First-principles data

LAK with a full core hole on r²SCAN geometries predicts that an O atom (neighbours Ga at 1.80 Å (which has 4 O), Zn at 1.94 Å (4 O), Zn at 1.99 Å (5 O); 3.3 Å from the defect) at an O vacancy (charge 0; the missing O was bonded to 2 In, 1 Ga and 1 Zn; nearest metals Ga at 1.5 Å, Zn at 1.8 Å, In at 2.0 Å, In at 2.5 Å and Zn at 3.3 Å) in amorphous InGaZnO4 cooled from the melt at 3 K/ps (remark: such values missed their lab check; a learned potential made the glass) has a chemical shift of the O K absorption edge onset vs. the same atom with the defect absent of -0.09 eV and a shift in the center of gravity of the O K-edge absorption relative to the same atom without the defect of 0.24 eV.